DFT results

Calculations on iodine in platinum at 450 K with r2SCAN meta-GGA yield a most negative segregation energy of -1.504 eV and a volume misfit of the solute atom of 8.119 Å3.